the gas-phase reaction AlMe2(iBu) → AlMe2 + iBu was studied in PBE0-D3(BJ), where its interatomic distance from aluminum to the carbon atom of the leaving ligand in the reactant equals 1.966 Å, its Σ(Wiberg-Mayer bond orders) to the leaving ligand equals 0.81, its inverse compliance constant of the breaking bond equals 217 N/m, its Σq_Bader over the atoms of the leaving ligand, reactant state equals -0.76 e and its electronic dissociation energy to unrelaxed fragments equals 364 kJ mol⁻¹.